Lu8Nb8O31 in P1 by DFT-r2SCAN → bulk modulus B0 159 GPa